Calculated properties

Formula & Space group & Case & Theory & Remark & Near-Fermi-level density of states (DOS, window half-width ≈ 0.4 eV) [states/eV per atom] \\
\hline
palladium tin silicide (Pd$_5$SnSi) & No. 123 & $\mathrm{V_{Si}}^{0}$ center, 28-atom cell & SCAN+rVV10 & - & 0.399 \\
GeSi7C7Sn & P3m1 & Al substituting for Si (site 4 of 7), 1 in 21 & r2SCAN+D3(BJ) & - & 0.066 \\
cubic NbC & - & $\mathrm{Br_{C}}$ center, 1 in 16 & r²SCAN & - & 0.308 \\
intermetallic HfPd$_2$Cu & No. 123 & $\mathrm{V_{Cu}}^{0}$ center, 32-atom cell & HSE & - & 0.250 \\
iridium gold silicide (Ir$_2$AuSi$_2$) & No. 139 & $\mathrm{As_{Si}}$ center, 1 in 18 & LDA & - & 0.200 \\
intermetallic Au$_3$Cu$_8$ & No. 12 & $\mathrm{V_{Au}}^{0}$ center (next to 12 Cu), 33-atom cell & r²SCAN & - & 0.293 \\
As1 In7 Sb6 & No. 160 & $\mathrm{V_{Sb}}^{0}$ center (site 5 of 6), 42-atom cell & GGA-PBEsol & - & 0.183 \\
intermetallic Au$_7$In$_6$Sn$_2$ & No. 146 & - & HSE & doubtful: it relaxed to a cell whose proportions differ from the given one's by over 8% & 0.318 \\